DFT results

Q: What does optB88-vdW//rev-vdW-DF2 give for the elementary step AlH(CH3)* + * → AlH* + CH3* on Al-terminated NiAl(100) (remark: this method puts whole depositions too far uphill)?
A: The energy change of the surface reaction, each species adsorbed on its own is -0.27 eV.